First-principles data

When Au5AgSb [P4/mmm] (-4.5% biaxial strain in the (100) plane) is calculated with vdW-DF, the volume is 20.9 Å³ per atom. When MnPdPtO6 [P-31c] (spins alternating (0001) planes) is calculated with PBEsol+SOC (remark: doubtful: it includes the strain energy of another functional's geometry), the energy relative to the ferromagnetic start is 0.83 meV per Mn atom. We ran SevenNet-l3i5 (machine-learned potential) on SrCu₂GeSe₄ [No. 121] and found that its lowest optical phonon at the zone centre (negative if imaginary) is 29.55 cm⁻¹. We ran PET-OMat-S (machine-learned potential) on YCoAlGa [No. 36] and found that its bulk modulus is 87 GPa. When TiNi₆P [No. 123] is calculated with MACE-MPA-0 (machine-learned potential) (remark: without LO-TO splitting), the top optical phonon is 283 cm⁻¹. We ran MACE-MPA-0 (machine-learned potential) on V₂TaGe₆ [No. 21] and found that its shear modulus (Hill average) is 109.9 GPa, its Young's modulus (Hill average) is 271.4 GPa, its Poisson's ratio (Hill average) is 0.234, its longitudinal speed of sound in a polycrystal is 6.046 km/s, its transverse speed of sound in a polycrystal is 3.561 km/s and its elastic Debye temperature is 473.3 K. When Ba2Fe2O5 [P4/mmm] (spins parallel) is calculated with PBEsol+U, the net moment is 1.06 μB per atom. When Nb₂Os [No. 164] is calculated with LDA, the density of states within about 0.2 eV of the Fermi level is 0.621 states/eV per atom and the mean Fermi velocity is 5.762 10⁵ m/s. We ran GFN1-xTB (tight binding) on 87R-SiC [R3m] and found that its mean electron mass is 0.62 electron masses. When SiC (α, P63mc) is measured, the electron mass is 0.6 m_e (averaged effective mass). When RuPtCuAl [No. 216] is calculated with PBEsol, the density is 11.74 g/cm³, the mean distance to the nearest neighbour is 2.609 Å, the lattice constant a is 6.026 Å and the mean distance from the Cu site to its 8 nearest neighbours is 2.609 Å. When BaHfN2O8 [P-3m1] is calculated with PBEsol (remark: doubtful: two programs disagree under PBEsol), the hole mass (harmonic mean over directions) is 2.366 m_e. We ran MACE-MPA-0 (machine-learned potential) on GaAlBi2 [Ama2] and found that its shear modulus (Hill average) is 18.13 GPa, its Young's modulus (Hill average) is 48.09 GPa, its highest zone-centre vibration of the computed cell is 250.3 cm⁻¹, its energy relative to the I-42d order is 0.103 meV/atom, its Poisson's ratio (Hill average) is 0.326 and its longitudinal speed of sound in a polycrystal is 3.285 km/s.